First-principles data

When rhombohedral Bi₆SeO₁₂ (R3̄, no. 148) (300 K) is calculated with r2SCAN meta-GGA, the lattice thermal conductivity κL of an individual 100 nm crystallite along the a axis is 1.1 W m-1 K-1, the κL ∥ b (within one 100 nm grain) is 1.1 W m-1 K-1 and the c-axis κph within one 100 nm crystallite is 2.0 W m-1 K-1. When AlGeSe (R-3m) (at 300 K) is calculated with r²SCAN+rVV10, the lattice thermal conductivity κL of an individual 100 nm crystallite along the a axis is 14 W m-1 K-1, the κL ∥ b (within one 100 nm grain) is 14 W m-1 K-1 and the c-axis κph within one 100 nm crystallite is 0.88 W m-1 K-1.